Computed values

With r2SCAN on HSE06 geometries, we obtain for carbon-site boron complexed with the fluorine interstitial (B_C–F_i) in 4H-silicon carbide in P63mc (4H polytype, charge +1, spin 1/2, on the quasi-cubic site of C, about Cs symmetry, nucleus: C with 4 Si at 1.89 to 1.90 Å, 3.05 Å from the atom with the most spin, mean of 2 alike) (remark: in a test radical the isotropic part was over 25% off the all-electron value) an isotropic ¹³C hyperfine coupling a of 16.0 MHz and an axial ¹³C hyperfine coupling b (A∥ = a + 2b) of 5.66 MHz.
Calculations on the oxygen–vacancy pair (OC–VC) in cubic diamond (carbon) (charge -1, spin 3/2, about Cs symmetry, nucleus: C with 3 C at 1.49 to 1.50 Å, 4.23 Å from the atom with the most spin, mean of 3 alike) with r2SCAN on HSE06 geometries (remark: the ground state is unsure; in a test radical the isotropic part was over 25% off the all-electron value) yield an isotropic ¹³C hyperfine coupling a of 99.3 MHz and an axial ¹³C hyperfine coupling b (A∥ = a + 2b) of 19.2 MHz.